DFT results

| Crystal | Space group | System | Functional | Remark | Result |
|---|---|---|---|---|---|
| rhombohedral AgCs<sub>3</sub>K<sub>2</sub>Sb<sub>2</sub> | R-3m | - | MACE-MPA-0 (machine-learned potential) | - | lowest optical phonon at the zone centre (negative if imaginary) 29.98 cm⁻¹ |
| PdAg2Sn4 | R-3m | - | r²SCAN | - | density 8.131 g/cm³; mean distance to the nearest neighbour 2.784 Å; lattice constant a 4.393 Å; lattice constant c 29.21 Å; mean distance from the Ag site to its 8 nearest neighbours 2.908 Å |
| cubic Cu<sub>4</sub>PdSn | F-43m | - | LDA | doubtful: it includes the strain energy of another functional's geometry | formation energy -0.06 eV per atom |
| orthorhombic Pt<sub>4</sub>Si<sub>4</sub>TiZr<sub>2</sub> | Immm | under uniaxial strain of +2.4% in the [010] direction | LDA | - | density of states within about 0.4 eV of the Fermi level 0.432 states/eV per atom |
| triclinic C<sub>10</sub>H<sub>6</sub>Se<sub>2</sub> | P-1 | under 1.5 GPa pressure | r²SCAN+D3(BJ) | - | hole mass (harmonic mean over directions) 1.656 m_e |
| rhombohedral CuHg<sub>6</sub> | R-3m | - | r²SCAN+SOC | - | density of states within about 0.2 eV of the Fermi level 0.277 states/eV per atom |
| cubic AlPtTcTi | F-43m | - | PBEsol | - | shear modulus (Hill average) 118.8 GPa; Young's modulus (Hill average) 302.9 GPa; elastic constant C11 389.2 GPa; elastic constant C12 142.2 GPa; elastic constant C44 115.7 GPa; Poisson's ratio (Hill average) 0.275 |
| monoclinic S<sub>4</sub>Se<sub>2</sub>Sn<sub>2</sub>Zr | C2/m | - | TASK | - | theoretical band gap 1.09 eV |
| triclinic CH<sub>3</sub>N<sub>3</sub>O<sub>2</sub>S | P-1 | under 1.5 GPa pressure | r²SCAN+D3(BJ) | - | longest distance from O to its first shell of neighbours 1.438 Å; change in volume -8.232 % |
| monoclinic GeNb<sub>2</sub>O<sub>6</sub> | C2/c | using the Nb<sub>2</sub>SnO<sub>6</sub> cell parameters | r²SCAN | - | hole mass (harmonic mean over directions) 1.608 m_e |
| Zr4N2O5 | I4cm | - | PBEsol | - | formation energy -2.94 eV per atom |
| monoclinic GeHgTe<sub>4</sub>Zn<sub>2</sub> | C2/m | using the HgSnZn<sub>2</sub>Te<sub>4</sub> cell parameters | PBEsol | - | density of states within about 0.2 eV of the Fermi level 0.352 states/eV per atom |